DFT results

At the r²SCAN+U level, NaMg4V3O12 (I-42d) shows a total magnetic moment per atom of 0.0 μ_B/atom.

At the r2SCAN level, a (131)-oriented ordered TiGe1.5Si0.5 surface (C2221, no. 20) shows a surface energy of 1.4 J/m^2.

According to r2SCAN, Ti2NbC3 (P-3m1, no. 164) has a formation energy per atom of -0.9 eV atom⁻¹.

According to r2SCAN, LaSnO (P4/nmm, no. 129) has a crystallographic density D_x of 6.19 g/cm3, an E_hull (compound itself excluded from the hull) of 42 meV per atom, a cohesive energy (E_coh) of 5.66 eV atom⁻¹ and a DOS at the Fermi level of 0.24 per eV per atom.

According to r2SCAN, Ca2CoIrO6 (P21/c, no. 14) has a rigidity modulus of 70 GPa and a Young's modulus E of 183 GPa.

According to AMSET in r²SCAN with spin-orbit coupling, Ba3Co(CN)3 (P63/m, no. 176) (temperature: 300, carriers: electrons, doping: 19) has an n-type carrier mobility at room temperature computed with AMSET of 12 cm²/Vs, a S (AMSET, n_e = 10¹⁹ cm⁻³, T = 300 K) of -279 uV/K and a maximum n-type power factor at room temperature (AMSET) of 5.9 μW/(cm K²).

According to PET-MAD, ScTaN2 (P63/mmc, no. 194) (temperature: 1600) has a thermal expansion anisotropy (α_max − α_min along the cell axes) from 300 K to 1600 K in MD with a universal potential of 1.1 ppm/K.

At the r2SCAN level, BaNpO3 (Pm-3m, no. 221) shows a formation energy per atom of -3.4 eV atom⁻¹.

According to r²SCAN+rVV10, a (011)-oriented Ca2ZnP2 surface (Cmc21, no. 36) (remark: may be polar) has a surface energy of 1.1 J/m^2.

According to r²SCAN+U, CaZn(CO3)2 (R-3, no. 148) has a rigidity modulus of 42 GPa and a Young's modulus E of 111 GPa.

At the r²SCAN+rVV10 level, Ba3Sn2 (P43212, no. 96) shows a crystallographic density D_x of 5.49 g/cm3, an E_hull (compound itself excluded from the hull) of -14 meV per atom and a cohesive energy (E_coh) of 3.56 eV atom⁻¹.

At the r2SCAN level, Ba6Ge2O (P21/c, no. 14) shows a μ_0M_s of 0.00 T.